HfTa2CN2 (space group Immm) / r2SCAN+SOC / energy of formation: -1.19 eV/atom
triclinic CaMg3P2N6 (space group P1, no. 1) / r2SCAN / energy of formation: -1.13 eV/atom
Co4PtAl5 (space group P4/mmm) / r2SCAN-L / energy of formation: -0.65 eV/atom
trigonal PdAg2F6 (space group P-31m, no. 162) / r2SCAN / energy of formation: -1.44 eV/atom
orthorhombic ZrTiN (space group Cmmm, no. 65) / PBEsol / energy of formation: -1.40 eV/atom
rhombohedral CdMn2SnO6 (space group R3, no. 146) / PBEsol / energy of formation: -1.54 eV/atom
rhombohedral HgCd3S3Se (space group R3m, no. 160) / PBEsol+D3(BJ) / energy of formation: -0.50 eV/atom
SbGa3N3As (space group P3m1) / r2SCAN / energy of formation: 0.02 eV/atom
rhombohedral TiNb3Ru (space group R3m, no. 160) / PBEsol / energy of formation: -0.19 eV/atom
wurtzite CdO (space group P63mc), started as wurtzite / PBEsol / energy of formation: -1.01 eV/atom; vs observed: CdO (Fm-3m): formation enthalpy -258.35 kJ/mol, or -1.3388 eV/atom (single crystal, 298 K)
rhombohedral NiGaSb (space group R-3m, no. 166) / HSE06 (remark: doubtful: it includes the strain energy of another functional's geometry) / energy of formation: -0.25 eV/atom
trigonal Ag2InGaO4 (space group P-3m1, no. 164) / MACE-MPA-0+D3(BJ) (machine-learned potential) / energy of formation: -1.27 eV/atom
tetragonal Zr4N3 (space group I4/mmm, no. 139) / HSE06 (remark: doubtful: it includes the strain energy of another functional's geometry) / energy of formation: -1.61 eV/atom
hexagonal SnZnS2 (space group P63mc, no. 186) / rVV10 / energy of formation: -0.66 eV/atom
orthorhombic Mo3Al (space group Immm, no. 71) / LDA / energy of formation: -0.10 eV/atom
orthorhombic LaGaOTe2 (space group Pca21, no. 29) / r2SCAN+D3(BJ)-ATM (remark: doubtful: it includes the strain energy of another functional's geometry) / energy of formation: -1.79 eV/atom